crystal, symmetry, system, theory, remark, result, expt.
monoclinic Ir2Y5LaO14, C2/m, -, SevenNet-0 (machine-learned potential), -, "modulus of rigidity (Hill average) 63.71 GPa; Hill Young's modulus EH 166.0 GPa; maximum phonon frequency at Γ (simulation cell) 643.5 cm-1; Voigt-Reuss-Hill Poisson ratio ν_VRH 0.303; speed of sound (longitudinal, polycrystalline) 5.791 km/s; isotropic aggregate VS 3.079 km/s", -
cubic CuCr4Te8, F-43m, -, AM05, doubtful: it includes the strain energy of another functional's geometry, formation energy per atom -0.10 eV atom⁻¹, -
trigonal Al2ScSi2(11-20) slab, P-3m1, 10.3 Å thin film, hybrid DFT (HSE06), doubtful: it includes the strain energy of another functional's geometry, E_surf 1.15 J m-2, -
CdI2-type zirconium(IV) telluride, -, "K substituting for Zr (K_Zr), on 1 of 9 sublattice sites", DFT (r2SCAN), -, DOS within ~0.4 eV of EF 0.348 states/eV per atom, -
tetragonal Pd4Pt5Rh, P4/mmm, -, PET-MAD-S 1.6 (machine-learned potential), -, volume per atom 15.0 Å³ per atom, -
monoclinic Al2PdPt8(001) slab, C2/m, 11.9 Å thin film, PET-OMat-S (machine-learned potential), -, E_surf 1.79 J m-2, -
cubic VZr3N4, Pm-3m, -, hybrid DFT (HSE06), not the ground state, DOS within ~0.4 eV of EF 0.158 states/eV per atom; spin polarization P close to the Fermi level -6.42 %; largest local magnetic moment (spin contribution) 2.381 μ_B, -
orthorhombic AuCa5Si2, Fmmm, "Al substituting for Si (Al_Si), on 1 of 8 sublattice sites", DFT-PBEsol, -, cell parameter a 10.66 Å; b-axis lattice constant 10.72 Å; unit-cell edge length c 14.91 Å; ⟨dNN⟩ at the dopant site 2.463 Å; relative variation of the volume per atom 1.067 %, -
orthorhombic Mo3Nb2Ta(010) slab, Amm2, 8.0 Å thin film, WC, -, DOS within ~0.2 eV of EF 1.011 states/eV per atom, -
hexagonal scandium monoselenide(11-20) slab, P-6m2, 12.6 Å thin film, rMS-RPBEl, -, DOS within ~0.2 eV of EF 0.795 states/eV per atom, -
rhombohedral ordered Hf0.5Ti0.5Ni(11-20) slab, R-3m, 4.1 Å thin film, DFT-PBEsol, -, DOS within ~0.2 eV of EF 1.182 states/eV per atom, -
trigonal VTi3C2P2, P3m1, -, PET-MAD-S 1.6 (machine-learned potential), -, compression modulus 187 GPa, -
orthorhombic Bi2CdBa2, Cmc2_1, -, MACE-MPA-0 (machine-learned potential), -, volume per atom 41.0 Å³ per atom, -
monoclinic CuPt5(110) slab, C2/m, 8.0 Å thin film, hybrid DFT (HSE06), doubtful: it includes the strain energy of another functional's geometry, E_surf 1.97 J m-2, -
L21 AlCo2Mn(110) slab, -, 8.0 Å thin film, hybrid DFT (HSE06), doubtful, workfunction 4.55 eV, -
MnRuIrGe, F-43m, -, hybrid DFT (HSE06), -, DOS within ~0.2 eV of EF 0.341 states/eV per atom; spin polarization P close to the Fermi level 72.75 %; largest local magnetic moment (spin contribution) 4.043 μ_B, -
cubic V4NbZr, F-43m, "Mn substituting for vanadium (Mn_V), on 1 of 16 sublattice sites", vdW-DF-C09, -, DOS within ~0.4 eV of EF 1.410 states/eV per atom, -
trigonal CdCrO6I(11-20) slab, P312, 5.1 Å thin film, DFT (r2SCAN), not the ground state, computed energy gap 0.95 eV, -
tetragonal ordered Cd0.25Hg0.75Te, I-42m, "neutral Cd vacancy defect (Vac_Cd), supercell of 32 atoms", DFT (r2SCAN), -, average outward relaxation of the first-neighbor shell around the defect -0.244 Å; maximum change in position of a host atom 0.248 Å, -
TaMoS4, P-6m2, "I substituting for S (next to 3 Mo), 1 in 16", rev-vdW-DF2, -, substitution energy 1.18 eV, -
YBiO2Se, Cmcm, -, DFT (LDA), -, orientationally averaged effective hole mass (harmonic average) 0.583 m_0, -
tetragonal tungstic oxide, P4/ncc, -, PBE0, -, computed widest gap in the density of states around EF 2.759 eV; computed energy gap between occupied and unoccupied states 2.759 eV, WO3 (P21/c): band gap 2.8 eV (approximate)
trigonal Ag2Pt(10-11) slab, P-3m1, 9.2 Å thin film, DFT (r2SCAN), doubtful, DOS within ~0.2 eV of EF 0.385 states/eV per atom, -
Sc3TiIr4, P4/mmm, "neutral Ir vacancy (next to 6 Ir, 4 Sc and 4 Ti), 32-atom cell", DFT (r2SCAN), -, average outward relaxation of the first-neighbor shell around the defect -0.041 Å; maximum change in position of a host atom 0.083 Å, -